Simulation summary

[DFT-PBEsol] Rb4In2S5 (P-1): calculated widest gap in the density of states around E_F = 2.091 eV, calculated gap between the highest occupied and lowest unoccupied levels = 2.091 eV
[DFT-r2SCAN] LaYRh2Ge4 (C2/m), Pb_Ge defect (site 2 of 3), 1 in 16: b-axis length = 8.984 angstrom, cell parameter along the c axis = 4.385 angstrom, average nearest-neighbor distance at the 3-coordinate dopant site = 2.698 angstrom, ΔV_atom/V_atom = 1.919 %
[vdW-DF2] Ca2PdCuAl4(010) surface (Amm2), 8.3 Å film: WF = 4.08 eV
[DFT-PBEsol] ThCu2P2 (P-3m1), (11-20) surface, 7.9 Å film: ionisation energy = 3.68 eV
[DFT-r2SCAN] SrMgCu2Zn2 (P-3m1), (11-20) surface, 8.6 Å film: surface energy per unit area = 1.01 J/m2
[r2SCAN+D4] In2GaAl2N5 (I-4m2), V_Al (q = 0) defect, 50-atom cell, from the pure elements: energy of formation = 9.32 eV
[DFT-HSE06] V2MoFe(110) surface (Fm-3m), 6.2 Å film: WF = 4.79 eV
[DFT-HSE06] MgAlInSnO6 (R3): electron band mass = 0.29 m_e
[HSEsol] Cd4I5Br3 (Pm): calculated bandgap energy = 3.17 eV
[r2SCAN+SOC] AuCu2SiS4 (I-42m), Si_S (q = 0) defect, 32-atom cell: average DOS within approximately ±0.4 eV of the Fermi level = 0.407 states/eV per atom
[HSEsol] SrCuGaSi2 (I-4m2): average DOS within approximately ±0.2 eV of the Fermi level = 0.148 states/eV per atom
[DFT-r2SCAN] La3Rh2In3(010) surface (C2/m), 7.2 Å film: WF = 3.37 eV
[BEEF-vdW] MgHfZrPd (P4mm), Sc_Hf defect, 1 in 8: average DOS within approximately ±0.4 eV of the Fermi level = 0.621 states/eV per atom
[DFT-PBEsol] wurtzite SiC: Hill shear modulus = 183.0 GPa, modulus of elasticity (Hill average) = 431.4 GPa, C11 = 502.1 GPa, C12 = 112.5 GPa, C13 = 59.54 GPa, C33 = 544.5 GPa; vs observed: SiC (hexagonal, P63mc): Young's modulus = 400 GPa (single crystal, whisker); SiC (phase not stated): shear modulus = 187 GPa (ceramic)
[r2SCAN+SOC] KZrSe2F (P21/m), (010) surface, 5.7 Å film: ionisation energy = 4.94 eV
[DFT-r2SCAN] Ti3Ru (Cmcm): cell volume per atom = 15.6 A^3/atom
[GLLB-SC] Ba2SeH2 (I4/mmm): calculated bandgap energy = 4.34 eV
[PET-OMAD-S (machine-learned potential)] K2AgVS4 (C2/c), neutral vanadium-on-Ag antisite, 32-atom cell, from the pure elements: energy of formation = -1.18 eV
[DFT-r2SCAN] BaLaNiBiO6 (Cm), Mo_Bi defect, 1 in 4 (remark: doubtful: the moment doesn't fit the electron count, so bands are partly filled on this k-mesh): total magnetization of the cell = 3.296 Bohr magnetons, max. atomic spin moment m_s = 1.580 Bohr magnetons
[DFT-PBEsol] KCu3Se2 (C2/m), V_Se (q = 0) defect (4-fold site), 36-atom cell, from the pure elements: energy of formation = 2.09 eV
[DFT-PBEsol] TlNbOF4 (C2), Ge_Nb defect, 1 in 4: a-axis lattice constant = 12.02 angstrom, b-axis length = 3.916 angstrom, cell parameter along the c axis = 7.732 angstrom, average nearest-neighbor distance at the 6-coordinate dopant site = 1.846 angstrom, ΔV_atom/V_atom = -2.382 %
[DFT-r2SCAN] Ba2LaSbO6 (C2/m): calculated widest gap in the density of states around E_F = 4.789 eV, calculated gap between the highest occupied and lowest unoccupied levels = 4.789 eV
[r2SCAN+D4] LiBrF4 (I-4), Br_i (q = 0) defect, 48-atom cell (remark: doubtful): total magnetization of the cell = 0.333 Bohr magnetons, max. atomic spin moment m_s = 0.179 Bohr magnetons
[PET-OMAD-S (machine-learned potential)] Y5Pd4In(101) surface (P4/mmm), 10.3 Å film (remark: doubtful: the cells may differ in a second way, such as a distortion that only some of them made, so their differences needn't come from the stated change): surface energy per unit area = 1.37 J/m2